formula & space group & case & method & magnetic moment per atom [μB/atom] \\
\hline
ZnPdRhFe(110) surface & F$\bar{4}$3m & thickness t = 8.4 Å & LDA & 1.0 \\
K$_2$IrBr$_6$ (potassium hexabromoiridate(IV)) & C2/m & (001) surface, thickness t = 5.9 Å & PBEsol+SOC & 0.0 \\